Computed values

## ordered KTa$_{0.5}$Nb$_{0.5}$O$_{3}$ (P4mm)
PBE results
volume: 13.2 Å³ per atom